DFT results

tetragonal GaNi6Mn [P4/mmm], -0.8% uniaxial strain along [001] / GGA-PBEsol / strain energy Es: 0.322 meV/atom / axial stress under uniaxial loading (tensile positive): -1.140 GPa
Ba2PbTiO6 [Fm-3m], +3% biaxial strain in the (001) plane, other dimensions held / GGA-PBEsol (remark: doubtful) / direction-averaged optical dielectric constant: 6.516 / orientationally averaged refractive index in the long-wavelength limit: 2.553
hexagonal Ni5Mn [P-62m], -2.25% biaxial strain in the (0001) plane / HSE / electronic density of states near the Fermi level (within about 0.2 eV): 0.365 states/eV per atom / spin polarisation near the Fermi level: -40.93 % / max. atomic spin moment ms: 3.980 μB
PtP [R-3m], -1.5% biaxial strain in the (0001) plane / r²SCAN / a: 3.873 Å / lattice parameter c: 15.08 Å / volumetric mass density: 11.49 g/cm³ / average nearest-neighbour interatomic distance: 2.348 Å / min. P–1NN distance: 2.348 Å / d_max from P to its first coordination shell: 2.571 Å
trigonal Sn3Si3C4Ge2 [P3m1], at 4 GPa / rVV10 / average volume per atom: 16.8 Å³/atom
tetragonal Fe2Ba2OSe2H2 [I4/mmm] / OFR2 / electronic density of states near the Fermi level (within about 0.2 eV): 0.337 states/eV per atom / spin polarisation near the Fermi level: -59.31 % / max. atomic spin moment ms: 3.456 μB
MgZrCoRh [P-42m] / GGA-PBEsol / average volume per atom: 15.1 Å³/atom
KAgHgS2 [P-1] / GGA-PBEsol / a: 4.154 Å / b-axis lattice constant: 7.743 Å / lattice parameter c: 8.833 Å / volumetric mass density: 5.204 g/cm³ / average nearest-neighbour interatomic distance: 2.598 Å
trigonal TaBa5Sb3O15 [P3m1] / r²SCAN / computed band gap: 1.61 eV
WTiS2Se2 [P3m1] / LAK (remark: doubtful: it includes the strain energy of another functional's geometry) / ΔEf: -0.86 eV/atom
hexagonal Mn3GeN2 [P63/mmc] / r²SCAN / volumetric mass density: 6.459 g/cm³ / average nearest-neighbour interatomic distance: 2.186 Å / a: 2.994 Å / lattice parameter c: 17.58 Å / Mn-site bond distance averaged over the first neighbor shell: 2.093 Å
orthorhombic MoWO6 [Cmmm] / r²SCAN / average volume per atom: 15.0 Å³/atom
trigonal GaSnAgF6 [P3], -1.5% biaxial strain in the (0001) plane / HSE / computed minimum direct energy gap: 5.335 eV
trigonal Ru2CaBa3Se9 [P-3m1] / r²SCAN / computed band gap: 0.00 eV
monoclinic AsSe [P21/c], at 6 GPa / ωB97X / computed minimum direct energy gap: 6.006 eV
trigonal Zn3MgSe3Te [P3m1] / PET-OMAD-S+D3(BJ) (machine-learned potential) / bulk elastic modulus: 58 GPa